an O vacancy near the interface of Al2O3 on In-terminated InP(001), 3.3 Å into the amorphous Al2O3 from interface 2, the lower cation-terminated (001) face of InP against Al2O3, at a site bonded to 3 Al by DFT-r2SCAN (remark: one site in one model; shallow levels aren't counted; a nearby site is lower; a lower state of another sort isn't counted; includes a wider rearrangement of the stack; a lower structure may be missing) → stable charge state q for E<sub>F</sub> anywhere in the InP band gap 2 e